Calculated properties

Formula; Symmetry; System; Method; Remark; Result
amorphous ternary oxide containing indium and zinc in a mole ratio of 1 to 5; -; "O atom (bonded to 1 In and 3 Zn; 2.83 Å from the defect) at interstitial H (charge -1; as H on metal; nearest metals Zn at 1.7 Å, Zn at 1.7 Å, Zn at 2.9 Å, Zn at 3.1 Å and Zn at 3.2 Å)"; r²SCAN; "such values missed their lab check; a learned potential made the glass; usually not the lowest form at this charge"; "¹⁷O QCC (C_Q) 1.85 MHz; asymmetry parameter η of the electric field gradient tensor 0.68"
hydroxyl-covered β-Ga2O3(010) slab with 5.8 terminal and 5.8 bridging OH per nm² of surface; -; "C atom (in C4H10AlO; bonded to 3 H and C; one of 2 alike) of the adsorbed product of the step O-H* + AlMe2(OiPr) → O-AlMe(OiPr)* + CH4, coverage 0.73 × 10¹⁴ cm⁻²"; r2SCAN ΔSCF on r2SCAN+rVV10 geometries; "its lab check passed, but had no case like this; the product may have lower forms"; C 1s BE (vs. E_vac of the adsorbate-free surface, one-point calibration to experiment) 289.71 eV
amorphous ternary oxide containing gallium and zinc in a mole ratio of 1 to 1; -; "O atom (neighbours Ga at 1.81 Å (which has 4 O), Zn at 1.87 Å (3 O), Zn at 1.93 Å (4 O); 3.08 Å from the defect) at an O vacancy (charge +2; the missing O was bonded to 3 Ga; nearest metals Ga at 1.8 Å, Ga at 2.2 Å, Ga at 2.5 Å, Zn at 2.9 Å and Zn at 3.8 Å), 1 eV broadening, energies calibrated against the measured ZnO peak"; r2SCAN with half a core hole; "such values missed their lab check; a learned potential made the glass; includes a lasting rearrangement of the glass"; "E_onset (O K-edge, σ = 0.25 Mb) 532.40 eV; O K-edge absorption centroid position in the 528–548 eV window 539.18 eV; 1st peak energy in O K-XANES (of 4 peaks) 535.8 eV; O K-edge absorption peak energy (2nd of 4 peaks) 539.4 eV; oxygen K-edge NEXAFS peak position (3rd peak out of 4) 542.7 eV; energy of the 4th of 4 peaks in the oxygen K-edge X-ray absorption spectrum 547.0 eV"
gas-phase dissociation Te(NH2)(NEt2)⁺ → Te(NEt2) + NH2⁺; -; -; ωB97M-V//ωB97X-D3(BJ); "not checked against measurements; the ion is at best metastable"; D(0 K) 6.23 eV
single interstitial Co atom in a-Al2SiO5; -; q = 0, average of the lowest-energy sites of the cells; r²SCAN; "this method missed its lab check; a learned potential made the glass"; first-neighbour distance of the Co atom 1.88 angstrom
reaction CH4* → CH3* + H* on Si-terminated C54-TiSi2(111) precovered with 10.3 CH3 per nm²; -; slab area 1.36 × 10⁻¹⁴ cm² per cell; RPBE//rev-vdW-DF2; "the surface itself rearranges; the layer rearranges into a lower form than its reference; the layer has a lower arrangement that the search missed; the barrier may be too high, as the path starts above the reactants' lowest state; counts from the reactant's rearranged layer; the top may be too high, as its layer is in a higher form than the reactant's; may include a further rebuilding of the surface"; barrier height from the adsorbed reactant to the transition state 3.91 eV
wolfram; Pm-3n, #223; iodine diffusing interstitially, in 1 bar HI + 1 bar H2, dilute limit assumed, compound phases excluded; PBEsol + harmonic transition-state theory on rescaled r2SCAN geometries and vibrations; "not checked against measurements; the small cell strains the interstitial, raising its energy; the small cell strains the saddle, raising its energy"; "base-10 logarithm of the permeability in atoms per meter per second at 100 °C -146.6; base-10 logarithm of the permeability in atoms per meter per second at 400 °C -73.9; base-10 logarithm of the permeability in atoms per meter per second at 800 °C -40.2"
clean (111) surface of rhodium; -; "band of the antisymmetric Rh-N stretch of N bonded to two C and two Rh (mixed with the skeletal bend at N bonded to two C and two Rh; one mode per cell) at the reacting site before the step NMe2* + H* → HNMe2 (earlier: HNMe2 dissociates at a bond to H), computational cell 1.0 nm² in area"; GGA-PBEsol; -; average length of the bonds undergoing the stretching vibration 2.069 angstrom